Simulation summary

threefold-coordinated oxygen vacancy adjacent to Ta and La in HfO₂ at Δμ(O) = −2.5 eV | HSE06 hybrid DFT | depth of the first electron: 2.09 eV | relaxation energy of the first electron: 1.33 eV | correlation energy U: 0.280 eV | binding energy: 1.17 eV